Computed values

Bi₈Ag₃S₁₃ (space group #12)
functional: r²SCAN+rVV10
formation energy per atom: -0.36 eV per atom

PuAg₂Rb₂S₄ (space group #12)
functional: r²SCAN+rVV10
formation energy per atom: -1.23 eV per atom

Cs2TaI5Cl (space group I4mm)
functional: r²SCAN+rVV10
formation energy per atom: -1.28 eV per atom

Ni2Rh3Cu (space group C2/c)
functional: r²SCAN
formation energy per atom: 0.06 eV per atom

PTeSe3 (space group P21/c)
functional: r²SCAN+rVV10
formation energy per atom: 0.00 eV per atom

C16H24Br2N4O2S2 (space group P-1)
functional: r²SCAN+rVV10
formation energy per atom: -0.23 eV per atom

Ni₂HfYAs₂ (space group #194)
functional: r²SCAN
formation energy per atom: -1.09 eV per atom

Cs2AgCl7 (space group I4/mmm)
functional: r²SCAN+rVV10
formation energy per atom: -1.25 eV per atom

InZn₄Au₃Ca₂ (space group #115)
functional: r²SCAN
formation energy per atom: -0.49 eV per atom

Au₁₀LaCa (space group #47)
functional: r²SCAN
formation energy per atom: -0.46 eV per atom

SmTlGeS₄ (space group #11)
functional: r²SCAN+rVV10
formation energy per atom: -1.19 eV per atom

C12H7CeN2O7 (space group Cc)
functional: r²SCAN+rVV10
formation energy per atom: -0.74 eV per atom

AgMgCa₆ (space group #139)
functional: r²SCAN
formation energy per atom: -0.06 eV per atom

Cu2V2O7 (space group C2/m)
functional: r²SCAN
formation energy per atom: -1.87 eV per atom

Ga₄PtPd₃Ca₂ (space group #115)
functional: r²SCAN
formation energy per atom: -0.80 eV per atom

CuPtBa₆ (space group #163)
functional: r²SCAN
formation energy per atom: -0.27 eV per atom

YbSeO4 (space group Cmcm)
functional: r²SCAN
formation energy per atom: -1.77 eV per atom

Rb₅Te₃ (space group #87)
functional: r²SCAN+rVV10
formation energy per atom: -1.18 eV per atom

MnCu₂Br₄ (space group #121)
functional: r²SCAN+U+rVV10
formation energy per atom: -0.68 eV per atom

Ni7Rh2Pd (space group P-1)
functional: r²SCAN
formation energy per atom: 0.03 eV per atom

Na2TiGeS5 (space group Cmc21)
functional: r²SCAN
formation energy per atom: -1.14 eV per atom

Ca3IrSn3 (space group C2/m)
functional: r²SCAN
formation energy per atom: -0.71 eV per atom

AuAg₂Pt₃ (space group #164)
functional: r²SCAN
formation energy per atom: -0.04 eV per atom

ScP₅ (space group #11)
functional: r²SCAN
formation energy per atom: -0.53 eV per atom

RhNaRb₂H₆ (space group #164)
functional: r²SCAN
formation energy per atom: -0.41 eV per atom

Pt₃Ca₂As (space group #166)
functional: r²SCAN
formation energy per atom: -0.97 eV per atom

BaCs₄P₆O₁₈ (space group #159)
functional: r²SCAN
formation energy per atom: -2.55 eV per atom

RbK2YCl6 (space group R3)
functional: r²SCAN+rVV10
formation energy per atom: -2.47 eV per atom

MnTi3Te6 (space group R-3)
functional: r²SCAN
formation energy per atom: -0.79 eV per atom

CmPt₂ (space group #227)
functional: r²SCAN
formation energy per atom: -1.12 eV per atom

ZnCuLaGe₂ (space group #119)
functional: r²SCAN
formation energy per atom: -0.56 eV per atom

CeOs4B4 (space group P42/n)
functional: r²SCAN
formation energy per atom: -0.47 eV per atom